{"formula": "InGeTe3", "sg": "P-31m", "case": "-0.5% biaxial strain in the (0001) plane", "xc": "r2SCAN+rVV10", "lattice constant a [Å]": 7.116, "cell length c [Å]": 7.251, "density [g cm⁻³]": 5.956, "mean nearest-neighbour distance [Å]": 2.628, "d_min(Te–first shell) [Å]": 2.574, "distance from tellurium to the furthest atom in its first coordination sphere [Å]": 2.574}
{"formula": "Pt3SeS3Te2", "sg": "P3m1", "case": "P3m1 order with 0% unlike pairs", "xc": "r2SCAN+D3(BJ)", "lattice constant a [Å]": 3.750, "cell length c [Å]": 15.33, "density [g cm⁻³]": 9.034, "mean nearest-neighbour distance [Å]": 2.508}